DFT results

1. pristine molybdenum (110) surface, one impact of a neutral 25 eV Xe atom, incidence: normal, impact parameters: 0.87 Å (first-layer Mo) and 0.84 Å (Mo, 2.1 Å deep), slab temperature: 0 K, depth origin: topmost host atom, positive downward: r2SCAN molecular dynamics (remark: one trajectory, not a mean) total kinetic energy of the slab atoms after 1.3 fs 0.00 eV, total kinetic energy of the slab atoms after 11.6 fs 0.00 eV, total kinetic energy of the slab atoms after 22.3 fs 0.00 eV, total kinetic energy of the slab atoms after 33 fs 0.01 eV, total kinetic energy of the slab atoms after 44 fs 0.19 eV, total kinetic energy of the slab atoms after 54.6 fs 5.27 eV
2. cubic ZnS (F-43m) containing 4.0×10²⁰ cm⁻³ substitutional I on S sites (1.56% site fraction), regularly spaced neutral dopants, constrained to the pristine r2SCAN cell, no SO coupling: LAK on r2SCAN geometries (remark: not checked against measurements) number of delocalised electrons contributed per dopant 1
3. BiSbTe<sub>3</sub> [P2/m], Ru<sub>Bi</sub>, alloy with ordered site occupancies: DD-RSH-CAM (remark: this method missed its lab check) highest thermodynamically stable charge state 0.00 e, lowest thermodynamically stable charge state -1 e
4. hydroxylated anatase TiO<sub>2</sub>(001) with 4.7 terminal OH/nm², reaction O-H* + O-Ti(C5H5)(NMe2)2* → (O)2Ti(C5H5)(NMe2)* + HNMe2 (later ligand exchange; following O-H* + TiCp(NMe2)3 → O-Ti(C5H5)(NMe2)2* + HNMe2; the grafted Ti is bonded to one O of the surface), in-plane supercell area 1.28 nm²: r2SCAN+rVV10 interatomic distance of the newly created Ti-O bond in the reaction product 1.89 Å